Calculated properties

At the Boltzmann transport in two models of scattering (r2SCAN's bands fitted to HSE06's, with spin-orbit coupling) level, BiTeI (P3m1) (temperature: 600, bands: hse06, doping: 20) shows a dual-sign Seebeck coefficient at 600 K of 0 uV/K.
At the Boltzmann transport in two models of scattering (r2SCAN's bands fitted to HSE06's, with spin-orbit coupling) level, beta-BiI shows a dual-sign Seebeck coefficient at 600 K of -26 uV/K.
According to GGA-PBE, CaNd3ON3 (P4/mmm) (temperature: 600, doping: 20) has a dual-sign Seebeck coefficient at 600 K of 0 uV/K and a p-type power factor along the optimal axis relative to the polycrystalline average of 1.41.
According to r²SCAN, Na2CeP2 (P-3m1) (temperature: 600, doping: 21) has a dual-sign Seebeck coefficient at 600 K of -737 uV/K.